When HgCdMg2Te4 (No. 156) ((0001) in-plane biaxial strain of -2%) is calculated with DFT (r2SCAN), the lowest Γ-point phonon frequency excluding acoustic modes (imaginary reported as negative) is 20.50 1/cm.
We ran DFT-PBEsol on Hf3ZrCN3 (Pm-3m) (+1.6% biaxial strain in the (110) plane, other dimensions held) and found that its lowest Γ-point phonon frequency excluding acoustic modes (imaginary reported as negative) is 143.5 1/cm.
We ran hybrid DFT (HSE06) on In4PAsSb2 (No. 38) and found that its lowest Γ-point phonon frequency excluding acoustic modes (imaginary reported as negative) is 39.02 1/cm.
We ran DFT-PBEsol on Cs2Li3I5 (C2/m) (at 4 GPa) and found that its lowest Γ-point phonon frequency excluding acoustic modes (imaginary reported as negative) is 41.89 1/cm, its ε_∞ (isotropic average) is 4.001 and its zero-frequency electronic refractive index (directional average) is 2.000.
When GaSb3STe5 (No. 160) (at 4 GPa) is calculated with r2SCAN+rVV10, the lowest Γ-point phonon frequency excluding acoustic modes (imaginary reported as negative) is 25.57 1/cm.
We ran MACE-MPA-0 (machine-learned potential) on GaHf2B6 (No. 191) and found that its lowest Γ-point phonon frequency excluding acoustic modes (imaginary reported as negative) is 115.4 1/cm.
We ran BEEF-vdW on TiMoWC3 (No. 174) and found that its lowest Γ-point phonon frequency excluding acoustic modes (imaginary reported as negative) is 153.8 1/cm.
We ran DFT-PBEsol on ZnBaGe (No. 187) and found that its lowest Γ-point phonon frequency excluding acoustic modes (imaginary reported as negative) is 87.93 1/cm.